compound; system; functional; remark; result
bare W(100); one impact of a neutral 8 eV He atom, incident along the normal, on a line that passes 1.19 Å from W at the top and 1.11 Å from W 1.5 Å below the top, slab at 0 K, depths below the host's highest atom, negative above it; r2SCAN molecular dynamics; one trajectory, not a mean; "projectile depth at 24 fs -0.05 angstrom; projectile depth at 33.9 fs -0.20 angstrom; projectile depth at 46.2 fs -1.41 angstrom; projectile depth at 56.7 fs -2.89 angstrom; projectile depth at 63.5 fs -3.90 angstrom"
amorphous SiO2 with 1.4 free OH per nm²; one impact of a neutral 25 eV H atom, incident along the normal, aimed at a point 0.1 Å from the highest Si atom, on a line that passes 1.28 Å from O at the top and 1.96 Å from H 0.1 Å above the top, slab at 0 K, depths below the host's highest atom, negative above it; r2SCAN molecular dynamics; "the pseudopotentials make the closest collision's repulsion too low; one trajectory, not a mean; a learned potential made the glass"; "projectile depth at 0.1 fs -2.51 angstrom; projectile depth at 1 fs -1.88 angstrom; projectile depth at 2 fs -1.25 angstrom; projectile depth at 2.9 fs -0.63 angstrom; projectile depth at 3.9 fs 0.00 angstrom; projectile depth at 4.6 fs 0.28 angstrom"
bare Pt(111); one impact of a neutral 14.3 eV Xe atom, incident at 45° from the normal, on a line that passes 1.31 Å from Pt at the top and 1.61 Å from Pt at the top, slab at 0 K, depths below the host's highest atom, negative above it; r2SCAN molecular dynamics; one trajectory, not a mean; "projectile depth at 1.3 fs -4.23 angstrom; projectile depth at 16.5 fs -3.73 angstrom; projectile depth at 30.6 fs -3.27 angstrom; projectile depth at 44.7 fs -2.81 angstrom; projectile depth at 59 fs -2.35 angstrom; projectile depth at 73.9 fs -1.93 angstrom"
Si(100)-(2×1):Br with one Br per dimer Si atom; one impact of a neutral 50 eV Ar atom, incident along the normal, aimed at a point 0.1 Å from the highest atom, which is Br, on a line that passes 0.10 Å from Br 2.1 Å above the top and 0.70 Å from Si at the top, slab at 0 K, depths below the host's highest atom, negative above it; r2SCAN molecular dynamics; one trajectory, not a mean; projectile depth at 43.5 fs -4.44 angstrom